Calculated properties

GAM gives a 2D slab of VPt2SSe5 (remark: doubtful) an ionization potential (IP) of 5.11 eV.

hybrid DFT (HSE06) predicts that a neutral O vacancy in Zr3GaO [Cmcm] (30-atom cell, from the pure elements) (remark: doubtful: it includes the strain energy of another functional's geometry) has an E_form of 5.68 eV.

AM05 predicts that a cadmium substitutional on thallium in Li3Tl [#225] (substituted fraction x = 1/8) has a D(E) averaged from about 0.4 eV below to about 0.4 eV above EF of 0.387 states/eV per atom.

DFT (r2SCAN) gives YCuMo2O8 [#2] an average electron effective mass of 1.43 mₑ.